Calculated properties

According to DFT-PBEsol, Cr1 Pd4 (No. 87) (remark: not the ground state) has an isotropic aggregate VS of 2.377 km/s and a Debye temperature from elastic constants of 327.9 K.